DFT results

Fe2PdCu [P4mm] was studied in DFT (r2SCAN), where its magnetization M equals 1.56 μ_B/atom.
Within DFT (r2SCAN), Pd2W4O11Te2 [I4/mmm] (remark: the magnetic order is undecided) is found to have a magnetization M of 0.04 μ_B/atom.
Within hybrid DFT (HSE06), CsLa2PaO6 [P-3m1] is found to have a magnetization M of 0.00 μ_B/atom.
Cs2S2 [Pbam] was studied in r²SCAN+rVV10, where its magnetization M equals 0.00 μ_B/atom.
Within r²SCAN+rVV10, ordered Rb0.5K0.25Na0.25CaI3 [C2/m] is found to have a magnetization M of 0.00 μ_B/atom.
Within r²SCAN+rVV10, GeSbAsO6 [P3] is found to have a magnetization M of 0.00 μ_B/atom.
Within DFT (r2SCAN), Hf2Rh5Ga [Pbam] is found to have a magnetization M of 0.00 μ_B/atom.
Within r²SCAN+U, Na5Ca4V4O17 [I-4] (remark: the magnetic order is undecided) is found to have a magnetization M of 0.03 μ_B/atom.
Within r²SCAN+rVV10, LaAg2Sb2 [Cmcm] is found to have a magnetization M of 0.00 μ_B/atom.
Ag2Sc2ZrO6 [C2/m] was studied in DFT (r2SCAN), where its magnetization M equals 0.00 μ_B/atom.
Within DFT (r2SCAN), BaBi4Ti4O15 [P1] is found to have a magnetization M of 0.00 μ_B/atom.
Within DFT (r2SCAN), Ba2ZnAlF9 [Pnma] is found to have a magnetization M of 0.00 μ_B/atom.
Within r²SCAN+D4, Sc3SeS [P4/nmm] (remark: the magnetic order is undecided) is found to have a magnetization M of 0.00 μ_B/atom.
BaPdTe2 [Cmcm] was studied in DFT (r2SCAN), where its magnetization M equals 0.00 μ_B/atom.
AgV2O6 [P-1] was studied in r²SCANh, where its magnetization M equals 0.00 μ_B/atom.
Al2TeS4 [I4/m] was studied in DFT (r2SCAN), where its magnetization M equals 0.00 μ_B/atom.
CsTa4Si8N16 [P-6m2] was studied in r²SCAN+rVV10, where its magnetization M equals 0.00 μ_B/atom.
Ta2WAu [P42/mmc] was studied in DFT (r2SCAN), where its magnetization M equals 0.00 μ_B/atom.
MnFe4PSe4 [P2/c] was studied in DFT (r2SCAN), where its magnetization M equals 0.00 μ_B/atom.
InGa2Sb2As [Cmc2_1] was studied in r²SCAN+rVV10, where its magnetization M equals 0.00 μ_B/atom.
Ba2CaMoO6 [Fm-3m] was studied in DFT (r2SCAN), where its magnetization M equals 0.00 μ_B/atom.
ThSiS4 [P2_1/c] was studied in DFT-PBEsol, where its magnetization M equals 0.00 μ_B/atom.
LiBiO2(OH)2 [C2/c] was studied in r²SCAN+D4, where its magnetization M equals 0.00 μ_B/atom.
LiCuAl2S4 [Cmc21] was studied in DFT (r2SCAN), where its magnetization M equals 0.00 μ_B/atom.
Within DFT (r2SCAN), Ni2Ir3Ga3 [R-3m] (remark: the magnetic order is undecided) is found to have a magnetization M of 0.00 μ_B/atom.
Within r²SCAN+D4, Bi6Mo2O15 [C2] is found to have a magnetization M of 0.00 μ_B/atom.
Rb3Ac2AuS4 [P2/m] was studied in DFT (r2SCAN), where its magnetization M equals 0.00 μ_B/atom.
CdUO4 [Cmmm] was studied in DFT (r2SCAN), where its magnetization M equals 0.00 μ_B/atom.
Fe7Ni16B6 [I4/mmm] was studied in DFT (r2SCAN), where its magnetization M equals 0.89 μ_B/atom.
CaInPTe [P6_3mc] was studied in r²SCAN+rVV10, where its magnetization M equals 0.00 μ_B/atom.
Within DFT (r2SCAN), Zr7Ga4C5 [P-3m1] is found to have a magnetization M of 0.00 μ_B/atom.
Within DFT (r2SCAN), CeIr3Sn2 [P6mm] is found to have a magnetization M of 0.00 μ_B/atom.